{"formula": "Dy2Hg3", "sg": "I4/mmm", "case": "(105)-oriented surface", "xc": "r²SCAN", "surface energy [J/m²]": 0.86}
{"formula": "Na2ZnGeO4", "sg": "Pc", "xc": "AMSET (on r²SCAN's bands)", "mobility of electrons in the photodiode [cm²/(V s)]": 60.4, "mobility of holes in the photodiode [cm²/(V s)]": 0.9}
{"formula": "cubic BaSnO3", "sg": "Pm-3m", "xc": "r²SCAN0", "static dielectric constant": 16.5, "lab value": "static permittivity = 20 (perovskite, ceramic, 293 K, at 1 MHz)"}
{"formula": "ZrSnSe4", "sg": "P-3m1", "case": "(01-14)-oriented surface", "xc": "r²SCAN+rVV10", "surface energy [J/m²]": 0.45}
{"formula": "LiBa2In7", "sg": "P-4m2", "case": "(103)-oriented surface", "xc": "r²SCAN+rVV10", "surface energy [J/m²]": 0.75}
{"formula": "Ag2HgGeS4", "sg": "Pc", "case": "(100)-oriented surface", "xc": "r²SCAN+rVV10", "surface energy [J/m²]": 0.48}
{"formula": "NaSn2As2", "sg": "R-3m", "xc": "r²SCAN+rVV10", "barrier to sliding [meV/Å²]": 18.84, "barrier to sliding, at the harder gap if there are two [meV/Å²]": 18.84}
{"formula": "CaAg10Zn2", "sg": "Fmmm", "case": "(001)-oriented surface", "xc": "r²SCAN", "work function [eV]": 4.02}
{"formula": "Fe2V4O13", "sg": "P2_1/c", "xc": "r²SCAN+U", "remark": "without LO-TO splitting", "highest zone-center phonon frequency [cm⁻¹]": 1031}
{"formula": "Ca2HoTaO6", "sg": "P21/c", "case": "(10-1) surface", "xc": "r²SCAN", "surface energy [J/m²]": 1.28}
{"formula": "Zr2O", "sg": "P312", "case": "(0001) surface", "xc": "r²SCAN", "surface energy [J/m²]": 1.67}
{"formula": "SrGeSe2", "sg": "P21/c", "xc": "r²SCAN+rVV10", "net magnetic moment [μB per atom]": 0.00}
{"formula": "rock-salt BaO", "sg": "Fm-3m", "xc": "Boltzmann equation in the hybrid HSE06", "mean width of the phonons, as a share of their frequency, at 300 K by the Boltzmann equation in HSE06 [%]": 11.12}
{"formula": "BaIn2Sb4", "sg": "Pnma", "xc": "r²SCAN", "formation energy [eV per atom]": -0.51}
{"formula": "AgCuCdSiTe4", "sg": "I-4", "xc": "r²SCAN", "electron-phonon coupling λ with 0.1 holes per atom in r2SCAN": 0.42, "logarithmic mean energy of the phonons that couple with 0.1 holes per atom in r2SCAN [meV]": 7.7, "superconducting temperature by anisotropic theory with 0.1 holes per atom in r2SCAN [K]": 0.4, "superconducting temperature with 0.1 holes per atom in r2SCAN [K]": 0.4}
{"formula": "ZnAlPS", "sg": "R3m", "xc": "r²SCAN", "lattice thermal conductivity in its best direction at 300 K by the Boltzmann equation in r2SCAN [W/(m K)]": 22.69}
{"formula": "SrBi3O6", "sg": "R-3", "case": "(11-23) surface", "xc": "r²SCAN", "surface energy [J/m²]": 0.24}
{"formula": "La3SnTe2", "sg": "C2/c", "case": "(131)-oriented surface", "xc": "r²SCAN+rVV10", "surface energy [J/m²]": 0.66}
{"formula": "sulvanite-type Cu3NbS4", "xc": "HSE06", "calculated band gap [eV]": 2.61}
{"formula": "L12 VPd3", "xc": "Meep, on r²SCAN", "wire-grid extinction ratio at 365 nm [dB]": 33.7, "wire-grid transmittance at 365 nm [%]": 69}
{"formula": "Na2Ga7Ge", "sg": "P-4m2", "xc": "r²SCAN", "net magnetic moment [μB per atom]": 0.00}
{"formula": "Sc3Zr2In3", "sg": "P6_3/mcm", "case": "(11-22)-oriented surface", "xc": "r²SCAN", "surface energy [J/m²]": 1.33}
{"formula": "TiSn4O10", "sg": "P42/mnm", "case": "temperature: 300", "xc": "Boltzmann equation in r²SCAN", "mean lattice thermal conductivity at 300 K by the Boltzmann equation in r2SCAN [W/(m K)]": 20.12, "lattice thermal conductivity in r2SCAN at 300 K in the worst direction [W/(m K)]": 19.4, "ratio of the best direction's lattice thermal conductivity to the worst's at 300 K by the Boltzmann equation in r2SCAN": 1.12, "mean width of the phonons, as a share of their frequency, at 300 K by the Boltzmann equation in r2SCAN [%]": 1.16, "share of the lattice thermal conductivity that is tunnelling between modes at 300 K by the Boltzmann equation in r2SCAN [%]": 3.28}
{"formula": "K2PdAs2", "sg": "Cmcm", "xc": "r²SCAN", "lattice thermal conductivity along a at 300 K by the Boltzmann equation in r2SCAN [W/(m K)]": 0.69, "lattice thermal conductivity along b at 300 K by the Boltzmann equation in r2SCAN [W/(m K)]": 0.69, "lattice thermal conductivity along c at 300 K by the Boltzmann equation in r2SCAN [W/(m K)]": 1.00, "free path beyond which half of the heat is carried at 300 K by the Boltzmann equation in r2SCAN [nm]": 15.0, "mean lattice thermal conductivity with one isotope of each element at 300 K by the Boltzmann equation in r2SCAN [W/(m K)]": 0.80, "share of the heat-carrying phonons' scattering that is by four-phonon collisions at 300 K by the Boltzmann equation in r2SCAN [%]": 11.3}